Simulation summary

Crystal	Space group	Case	Theory	Remark	Result
ferroelectric o-phase (Pca21) Hf0.5Zr0.5O2 (001) layer between two grounded W (110) contacts	-	8 cation planes thick, ordered alloy, bcc W strained to fit the film, abrupt single-domain model, polarization counted from cubic fluorite, with Y in place of all the outermost cations and 1/2 O removed for each outermost cation at its top interface	RPBE on r2SCAN+rVV10 geometries	not checked against measurements	average electron barrier of the two contacts, poled up minus poled down -0.97 eV; energy of the up-polarized state relative to the down-polarized state -0.12 J/m^2
In + NCO dissociation channel of the isolated In(NCO) molecule	-	-	CCSD(T)//ωB97X-D3(BJ)	not checked against measurements	bond dissociation energy at 0 K 4.19 eV
gas-phase reaction CH3CH(CH3)NCHCH3 → CH3CHNCHCH3 + CH3	-	-	RPBE//PBE0-D3(BJ)	not checked against measurements	heat of reaction, ΔH, at 298 K 263.6 kJ/mol
(0001) face of beta-Si3N4 bearing 6.0 NH2 and 6.0 NH species per square nanometre	-	Xe atom (no bond to the surface) of reacted XeF2 (split into Xe (with no bond to the surface), F (with no bond to the surface) and F (on Si)), coverage 0.67 per nm²	r2SCAN+rVV10	other products may be lower	height above the topmost non-hydrogen atom of the adsorbate-free surface 2.9 Å
a-InZnO (In:Zn = 5:1)	-	O atom (bonded to 3 In and 1 Zn at 2.03 to 2.21 Å), defect-free, quenched sample 2	r2SCAN	such values missed their lab check; a learned potential made the glass	¹⁷O NMR quadrupolar coupling parameter C_Q -1.68 MHz; quadrupole asymmetry parameter η 0.61
Ir(CO)2⁺ formation from gas-phase IrF(CO)2 (e⁻ + IrF(CO)2 → Ir(CO)2⁺ + F + 2e⁻)	-	-	ωB97M-V//ωB97X-D3(BJ)	not checked against measurements; a ground state's spin is unsure	0 K thermochemical limit for the reaction 13.02 eV
wet-etch step in which H2SO4 in water breaks the Si-O bond of the SiO2 cluster model Si(OH)2F-OSiH3	-	3 further explicit waters, etchant at 1 mol/L, its parts already together, associative path	r2SCAN-D4/SMD//B3LYP-D4	this method missed its lab check	ΔG of the product complex vs. separated reactants (25 °C) 39.3 kJ/mol
one NH3 molecule on free-standing graphene with a ten-atom hole (two fused rings) whose 8 rim atoms each carry one H	-	at the transition state for passing through	r2SCAN+rVV10	-	COM distance from the sheet midplane 0.07 Å; lateral dist. from CoM to defect center 0.24 Å; acute angle between the line from the molecule's N to the mean of its H and the sheet's normal 77 degrees; Bader charge of the molecule 0.02 e; shortest distance from the molecule's H to the sheet's H 1.71 Å; minimum N(molecule)–H(membrane) separation 2.33 Å
amorphous multicomponent oxide with In, Ga and Zn cations in a mole ratio of 1:2:1	-	O atom (neighbours Ga at 1.84 Å (which has 4 O), Ga at 1.93 Å (5 O), In at 2.10 Å (5 O), Zn at 2.30 Å (5 O)), defect-free, quenched sample 1, 1 eV broadening, energy scale calibrated to ZnO's measured peak	LAK with a full core hole on r2SCAN geometries	such values missed their lab check; a learned potential made the glass	X-ray absorption onset E_onset at the O K edge (0.25 Mb criterion) 532.74 eV; center of gravity of the O K-edge absorption from 528 to 548 eV 538.72 eV; O K-edge XAS peak position (1st of 2 peaks) 534.8 eV; O K-edge absorption peak energy (2nd of 2 peaks) 537.4 eV
c-Si	-	Re_Si defect, net spin 2 μB at charge +1 and 1 μB at charge 0	HISS	such values missed their lab check	classical (Franck-Condon) emission energy for radiative electron capture at charge +1 1.11 eV; vertical photoionisation energy for electron release from charge state 0 1.24 eV; vertical emission energy for radiative hole capture at charge state 0 0.18 eV; vertical optical ionization energy, hole to the valence band, initial charge state +1 0.31 eV
gas-phase reaction SiF3(NMe2) → SiHF3 + MeN=CH2	-	-	ωB97M(2)//PBE0-D3(BJ)	not checked against measurements	HTS − H_reactants at 298 K, single step 332.0 kJ/mol
single cobalt atom on the ruthenium (0001) surface covered by a full monolayer of hydrogen at fcc hollow sites	-	-	rev-vdW-DF2	the same calculation in r2SCAN+rVV10 missed its lab check on barriers	minimum activation energy for surface diffusion by hopping 0.382 eV
an O vacancy with added H and F near the interface of amorphous SiO2 on amorphous InGaZnO4 (model 2)	-	6.6 Å into the amorphous InGaZnO4 from interface 1	HISS	one site in one model; shallow levels aren't counted	stable charge state at the VBM of amorphous InGaZnO4 2 e; stable charge state with the Fermi level at the conduction band minimum of a-InGaZnO4 0.00 e
CH3 adsorbed on Si/Ti-terminated C54-TiSi2(131) (axes a < b < c)	-	-	rev-vdW-DF2	this method missed its lab check on binding energies	harmonic free energy of adsorption at 10 Pa and 200 °C -1.07 eV; harmonic free energy of adsorption at 10 Pa and 300 °C -0.82 eV; harmonic free energy of adsorption at 10 Pa and 400 °C -0.58 eV
clean (110) surface of molybdenum	-	reaction Si(OH)(OtBu)3 → Si(OH)(OtBu)2* + OtBu* (Si(OH)(OtBu)3 = tris(tert-butoxy)(hydroxy)silane), 1.12 nm² cell, gas at 10 Pa	transition-state theory on optB88-vdW//r2SCAN+rVV10	r2SCAN+rVV10 missed its lab check on sticking probabilities; crowded by its periodic images; the adsorbed molecule has a nearly broken bond; with estimated vibrations	base-10 logarithm of the per-site net rate in s⁻¹ at 150 °C, assuming no competing reactions 4.2; base-10 logarithm of the per-site net rate in s⁻¹ at 250 °C, assuming no competing reactions 4.2; base-10 logarithm of the per-site net rate in s⁻¹ at 350 °C, assuming no competing reactions 4.1; base-10 logarithm of the per-site net rate in s⁻¹ at 450 °C, assuming no competing reactions 4.0
Si2N2O	Cmc21, no. 36	(V_O–V_O) defect complex, charge -1, spin 1/2, about Cs symmetry, nucleus: Si with 1 O at 1.64 Å and 3 N at 1.72 to 1.73 Å, 3.07 Å from the atom with the most spin, mean of 2 alike	HSE06	-	spin-up minus spin-down electron count in the atom's Voronoi cell 0.013 electrons; atomic s spin population ρs (PAW sphere) 0.006 electrons; p-projected spin magnetization within the atom's PAW sphere 0.006 electrons
clean (110) surface of tungsten	-	reaction C2H3O2* + H2 → AcOH + H* at a full inhibitor layer of acetic acid (bound by AcOH → C2H3O2* + ½ H2; 7.4 per nm²), 1.48 nm² cell	optB88-vdW//r2SCAN+rVV10	r2SCAN+rVV10 missed its lab check on layers' densities and losses	Ea from the adsorbed state 1.76 eV; transition-state energy referenced to the reactants at infinite separation 1.70 eV; maximum barrier from a local minimum on the reaction path 1.64 eV; E(adsorbed products) − E(separated reactants) 1.05 eV; reaction energy to the fully separated products, referenced to the separated reactants 1.80 eV; desorption energy E_des of the gas-phase product 0.75 eV
first transition state in the aqueous oxidation of the Si-As bond of SiH2(OH)-AsH2 (a cluster model of arsenic-doped silicon) by peracetic acid	-	3 further explicit waters, etchant at 1 mol/L, multistep oxidation; at this point: As-O forms and O-O breaks	ωB97M-V/SMD//B3LYP-D4	-	Si-As Wiberg bond order (bond to the leaving group) 0.93; IAO-derived charge of the silicon center 0.97 e; q_IAO(leaving As) 0.04 e
a (111) superlattice of perovskite SrTiO3 and CaTiO3	-	3 and 1 cation planes in turn, stress-free, space group R3, pseudocubic axes a ≤ b ≤ c	PBEsol	the same calculation in r2SCAN+rVV10 missed its lab check; functionals disagree on how polar it is; the cell is polar, so this may be a frozen ferroelectric's response; omits the quantum motion that keeps real SrTiO3 non-polar	ω_soft (E ∥ a) 56 cm⁻¹; soft-mode wavenumber along b 54 cm⁻¹; soft-mode frequency (E ∥ c) 54 cm⁻¹; fractional soft-mode contribution to ε_ion along a 0.22; relative contribution of the soft mode to the lattice dielectric constant along b 0.22; Δε_soft/ε_ion along c 0.15
the reaction Ru(Me-amd)2* → Ru(CH3NC(CH3)NCH2)(Me-amd)* + H* on Ru/Si-terminated CsCl-type RuSi(110)	-	Me-amd: N,N'-dimethylacetamidinate	harmonic transition-state theory on r2SCAN+rVV10//rev-vdW-DF2	the same calculation in rev-vdW-DF2 missed its lab check on barriers; the barrier may be far too high, as the path may not begin at the reactant's lowest pose	log10 of the forward rate constant in s⁻¹ at 200 °C -0.3; log10 of the forward rate constant in s⁻¹ at 300 °C 2.2; log10 of the forward rate constant in s⁻¹ at 400 °C 3.9; log₁₀(k_−1/s⁻¹), reverse step, per site with θ = 1 for each reacting adsorbate, T = 300 °C 6.4
monoclinic HfO2	-	Sc_Hf defect, in its lowest form at each charge	DD-r2SCAN	not checked against measurements	algebraically smallest eigenvalue of Pij, the elastic dipole tensor, in the -1 charge state with EF at the valence-band edge (positive if the crystal expands) -1.1 eV; median eigenvalue of Pij for q = -1 and EF = Ev (positive = lattice expansion) -0.1 eV; elastic dipole tensor, max. principal value (q = -1, EF at VBM, > 0 for expansion) 4.1 eV
Ag adatom on Ir(111)	-	-	r2SCAN+rVV10	-	distance to the closest Ir atom at the energetically most favorable site 2.72 Å; zad − z_top(clean) at the lowest-energy site 2.21 Å; Bader charge at the most stable site 0.25 e; absolute value of the Hirshfeld-projected spin moment on the adatom, most stable site 0.00 μ_B; relative energy of the hcp site with respect to the fcc site 0.039 eV
bond-breaking step that turns adsorbed C2H4 into adsorbed CH2CH plus hydrogen adatom on Al/Co-terminated CoAl(110)	-	-	r2SCAN+rVV10//rev-vdW-DF2	not checked against measurements; the slab's lower magnetic state isn't used	reaction energy at infinite separation of the adsorbed species -0.22 eV
interstitially incorporated H close to where the SiO2 film meets the 4H-SiC(1-100) substrate	-	0.9 Å into the amorphous SiO2 from interface 1, bonded to 1 O at charge +1, bonded to 1 O at charge -1	HSE06	one site in one model; shallow levels aren't counted; the H stays a proton, with its electrons on the stack's own atoms	equilibrium charge state for EF = E_VBM of 4H-SiC 1 e; stable defect charge in the n-type limit (EF = E_CBM) of 4H-SiC -1 e
C2H4 adsorbed on the Co/Si-terminated CoSi(100) surface	-	-	r2SCAN+rVV10//rev-vdW-DF2	the same calculation in rev-vdW-DF2 missed its lab check; the slab's lower magnetic state isn't used	Ead (negative = bound) -1.47 eV; formation energy relative to CH4(g) and H2(g) 1.15 eV
amorphous multicomponent oxide with In, Ga and Zn cations in a mole ratio of 2:3:1	-	metal with the most spin at an O vacancy (charge +1)	HSE06 on r2SCAN geometries	not checked against measurements; a learned potential made the glass; this method's Ga and In couplings were 30 to 70% too small in two measured radicals; the isotropic part lacks core polarization; such forms are almost never the stable ones; some sites may ionize in a larger cell	isotropic ⁶⁹Ga hyperfine coupling (highest of 16 sites where that is Ga) 2811 MHz; scatter (1σ) of the isotropic ⁶⁹Ga hyperfine coupling (over 16 sites where that is Ga) 660 MHz
6.25 cat% Al-doped polar orthorhombic HfO2 (Pca21) with charge-compensating vacancies on 1.56% of the oxygen sites and dopants sequentially filling neighboring cation layers perpendicular to the c axis	-	stress-free, Hf30Al2O63 cell	r2SCAN+rVV10	-	mean Born charge of aluminum 3.25 e; mean Born charge of hafnium 5.16 e; mean Born charge of oxygen -2.56 e
diamond-cubic Ge	Fd-3m	interstitial F next to interstitial F, at the measured lattice, charge 0, atom: Ge with 2 F at 1.94 to 2.15 Å and 3 Ge at 2.42 to 2.44 Å, 1.9 Å from the defect	r2SCAN ΔSCF	such values missed their lab check; one k-point can split like atoms by about 0.3 eV	ΔBE(Ge 2p) vs. defect-free bulk 0.74 eV; initial-state contribution to the Ge 2p core-level shift relative to the perfect crystal 0.44 eV; screening contribution to the Ge 2p binding-energy shift with respect to the pristine crystal 0.30 eV
gas-phase reaction Si(CH3)3(OH) → Si(CH2)(CH3)2(OH) + H	-	-	a collision-limit estimate on PBE0-D3(BJ) with Lindemann falloff	not checked against measurements	upper bound on the rate constant as log10(k/s⁻¹), 300 °C, 100 Pa N2 -20.2
InGaZnO4	P2/m	Sn on In's site next to a vacancy of In, Ga and Zn ordered in rows, charge -1, spin 1/2, on the In site with 6 O at a mean 2.19 Å and the In site with 6 O at a mean 2.19 Å, about C1 symmetry, nucleus: In with 6 O at 2.13 to 2.22 Å, 5.06 Å from the atom with the most spin	PBEsol on HSE06 geometries	the isotropic part lacks core polarization	A_iso(¹¹⁵In) -6.81 MHz; anisotropic ¹¹⁵In hyperfine interaction constant b (A∥ = a + 2b) 0.27 MHz
pre-reaction complex of the gas-phase insertion NbF5 + SiCl2 → Nb(SiCl2F)F4	-	singlet	ωB97X-D3(BJ)	-	interatomic distance R(Nb-F) for the bond cleaved during the reaction 2.15 Å; MBO of the Nb–F bond that breaks in the reaction 0.31; r(Nb–Si) for the bond made in the reaction 3.35 Å; MBO of the Nb–Si bond that forms in the reaction 0.04; r(Si–F) for the bond made in the reaction 1.78 Å; MBO of the Si–F bond that forms in the reaction 0.65
an O vacancy near the interface of amorphous HfO2 on amorphous In3GaZn2O8	-	0.5 Å into the amorphous In3GaZn2O8 from interface 2, total charge 0, reaction: the O vacancy + H2 → 2 H on its cations	r2SCAN + harmonic transition-state theory	one path at one site in one model; may include a change elsewhere in the stack; a lower spin state wasn't relaxed; only H's modes are counted, with one too many at the saddle; no tunnelling; not checked against measurements	deuterium kinetic isotope effect (kH/kD) for the backward reaction at 125 °C 1.5; deuterium kinetic isotope effect (kH/kD) for the backward reaction at 400 °C 1.2